First-principles data

At the WC level, a slab cut parallel to the (110) plane of Cu₂Au₈Mn (≈8-Å-thick layer with the outermost Au substituted by Ag, indices in the ordered crystal's lattice basis) (remark: doubtful) shows a degree of spin polarisation around EF of -10.20 %.
According to r²SCAN, Cd substituting for Mg (14-fold site) in Mg8YZn4 in I4/mmm (1 in 32) has a density of electronic states g(E) within roughly 0.4 eV on either side of the Fermi level of 0.320 states/eV per atom.
At the PET-MAD-S 1.6 (machine-learned potential) level, an IrMoTaTi(110) slab in F4̄3m (8.9 Å slab) shows an E_surf of 2.83 J/m2.
According to PET-OMAD-S (machine-learned potential), a neutral Sn-on-Pt antisite in NbSnPt2S8 in C2/m (24-atom cell, from the pure elements) (remark: doubtful: it includes the strain energy of another functional's geometry) has a formation energy of -0.18 eV.